compound & symmetry & case & method & remark & result & expt. \\
\hline
trigonal Mg2HgZn3Te6 & P3m1 & - & r2SCAN-L & - & theoretical band gap 0.9 eV & - \\
rhombohedral In2Ga3P4Sb & R3m & -0.8% biaxial strain in the (0001) plane & r2SCAN & - & strain perpendicular to the (0001) plane 0.393 % & - \\
Li3Lu2ScPt3Ge3 & Imm2 & - & PBEsol & - & volume per atom 16 A^3/atom & - \\
trigonal BaIr2O6 & P-31m & - & HSE06 & - & density of states within about 0.2 eV of the Fermi energy 0.085 states/eV per atom & - \\
hexagonal InBiO2 & P6_3/mmc & -1.2% biaxial strain in the (11-20) plane & r2SCAN+SOC & - & volume per atom 17 A^3/atom & - \\
monoclinic LiBiS & P2_1/m & - & LDA & - & E_f -0.8 eV/atom & - \\
CaLaSi2 & Amm2 & - & r2SCAN & - & ρ(300 K) 60 μΩ·cm & - \\
orthorhombic LuScTe2BrCl & Pmm2 & - & r2SCAN+D3(BJ) & - & volume per atom 31 A^3/atom & - \\
Mg2Zn3O5 & I-4m2 & -1% biaxial strain in the (001) plane & DD-r2SCANH & - & theoretical band gap 4.1 eV & Zn0.6Mg0.4O (alloy, wurtzite, P63mc): optical gap 4.35 eV (film, 298 K, direct-gap plot, excitonic edge, barrier layer, optical transmittance) \\
rhombohedral In3Sn2GeSb3 & R3 & - & r2SCAN & - & E_f 0.0 eV/atom & - \\
rhombohedral GeSi3 & R-3 & +1% biaxial strain in the (0001) plane, other dimensions held & r2SCAN & doubtful: the average over energy may be far from the value at the Fermi level itself, and can even change the other way & density of states within about 0.2 eV of the Fermi energy 0.062 states/eV per atom & - \\
trigonal ZnCd5Te6 & P31m & - & PBEsol & - & Γ-point frequency of the computational cell's topmost phonon branch 171.5 cm^-1; ΔH_mix relative to ZnTe (P63mc) and CdTe (P63mc) 2.809 meV atom⁻¹ & - \\
KC2S2 & I4/mmm & - & r2SCAN+D3(BJ) & - & electron effective mass 1.48 m₀ & - \\
monoclinic PtCu3 & C2/m & - & HSE06 & - & theoretical band gap 0.0 eV & PtCu3 (disordered fcc (A1), Fm-3m): band gap 0 eV (metallic, no gap) \\
orthorhombic WRuPtPd & Pmmm & - & RPA@r2SCAN & - & E_f -0.1 eV/atom & - \\
tetragonal Al3PAs2 & I-4m2 & at 3 GPa & r2SCAN & - & unit-cell edge length a 3.922 Å; c lattice constant 16.61 Å; ρ_calc 3.402 g cm⁻³; mean nearest-neighbour (NN) spacing 2.391 Å; shortest P nearest-neighbour distance 2.364 Å; longest P–neighbour distance in the first coordination sphere 2.364 Å & - \\